First-principles data

compound  system  method  remark  O 1s BE shift (initial state only) vs. mean O BE of the defect-free film [eV]  O 1s BE shift (initial state only, same atom, defective minus pristine) [eV]
amorphous phase of In-Ga-Zn-O with 1:3:6 cation stoichiometry  O atom (bonded to 1 In and 2 Zn; 2.92 Å from the defect) at an O vacancy with one H 2.4 Å away (charge -1; as H on metal; the missing O was bonded to 2 In, 1 Ga and 1 Zn; the metals nearest to the vacant site are In at 1.7 Å, Ga at 1.9 Å, Zn at 2.3 Å, In at 2.6 Å and Zn at 3.4 Å)  DFT-r2SCAN  not checked against measurements; a learned potential made the glass; it may ionize in a larger cell; metals trap two of the electrons, and in HSE06 such forms are almost never as stable as charge +1; without the cell's charged background, about 0.2 eV higher per unit of positive charge; with the core hole its sign may differ  -0.48  0.13
amorphous Ga-Zn oxide (Ga:Zn = 5:1)  O atom (bonded to 4 Ga; 3.10 Å from the defect) at interstitial H (charge -1; as H on metal; nearest metals Ga at 1.6 Å, Ga at 1.7 Å, Ga at 2.8 Å, Ga at 3.0 Å and Ga at 3.1 Å)  DFT-r2SCAN  not checked against measurements; a learned potential made the glass; usually not the lowest form at this charge; without the cell's charged background, about 0.2 eV higher per unit of positive charge; with the core hole its sign may differ  -0.36  -0.12
amorphous In-Ga oxide (In:Ga = 1:5)  O atom (bonded to 1 In and 2 Ga; 1.44 Å from the defect) at an O vacancy holding one H (charge -1; as H on metal; the missing O was bonded to 3 Ga; nearest metals Ga at 1.7 Å, Ga at 1.8 Å, Ga at 2.2 Å, In at 3.2 Å and Ga at 3.4 Å)  DFT-r2SCAN  not checked against measurements; a learned potential made the glass; metals trap two of the electrons, and in HSE06 such forms are almost never as stable as charge +1; without the cell's charged background, about 0.2 eV higher per unit of positive charge; with the core hole its sign may differ  -0.89  -0.47
amorphous Ga-Zn oxide (Ga:Zn = 1:5)  O atom (bonded to 1 Ga and 2 Zn; 3.81 Å from the defect) at interstitial H (charge -1; as H on metal; nearest metals Zn at 1.6 Å, Zn at 1.8 Å, Zn at 3.1 Å, Zn at 3.2 Å and Ga at 3.3 Å)  DFT-r2SCAN  not checked against measurements; a learned potential made the glass; usually not the lowest form at this charge; without the cell's charged background, about 0.2 eV higher per unit of positive charge; with the core hole its sign may differ  -0.47  0.03
amorphous ternary oxide containing indium and gallium in a mole ratio of 1 to 1  O atom (bonded to 1 In and 2 Ga; 1.87 Å from the defect) at an O vacancy (charge +2; the missing O was bonded to 3 Ga; nearest metals Ga at 2.0 Å, Ga at 2.2 Å, Ga at 2.3 Å, Ga at 3.2 Å and In at 3.5 Å)  DFT-r2SCAN  not checked against measurements; a learned potential made the glass; without the cell's charged background, about 0.2 eV higher per unit of positive charge; with the core hole its sign may differ  -0.02  0.31
amorphous In-Zn oxide (In:Zn = 2:1)  O atom (bonded to 3 In and 1 Zn; 2.97 Å from the defect) at interstitial H (charge -1; as a hydroxyl; nearest metals Zn at 2.4 Å, Zn at 2.6 Å, In at 2.7 Å, In at 2.8 Å and In at 2.8 Å)  DFT-r2SCAN  not checked against measurements; a learned potential made the glass; it may ionize in a larger cell; metals trap two of the electrons, and in HSE06 such forms are almost never as stable as charge +1; without the cell's charged background, about 0.2 eV higher per unit of positive charge; with the core hole its sign may differ  0.05  0.17
amorphous phase of In-Ga-Zn-O with 5:1:3 cation stoichiometry  O atom (bonded to 3 In; 3.98 Å from the defect) at an O vacancy holding one H (charge -1; as H on metal; the missing O was bonded to 2 In, 1 Ga and 1 Zn; nearest metals Ga at 1.8 Å, In at 2.1 Å, In at 2.2 Å, Zn at 2.2 Å and In at 3.5 Å)  DFT-r2SCAN  not checked against measurements; a learned potential made the glass; it may ionize in a larger cell; metals trap two of the electrons, and in HSE06 such forms are almost never as stable as charge +1; without the cell's charged background, about 0.2 eV higher per unit of positive charge; with the core hole its sign may differ  -0.90  -0.09
amorphous ternary oxide containing gallium and zinc in a mole ratio of 2 to 1  O atom (bonded to 3 Ga; 3.07 Å from the defect) at interstitial H (charge -1; as a hydroxyl; nearest metals Ga at 2.4 Å, Zn at 2.7 Å, Ga at 2.7 Å, Ga at 3.0 Å and Zn at 3.1 Å)  DFT-r2SCAN  not checked against measurements; a learned potential made the glass; metals trap two of the electrons; without the cell's charged background, about 0.2 eV higher per unit of positive charge; with the core hole its sign may differ  -0.04  -0.35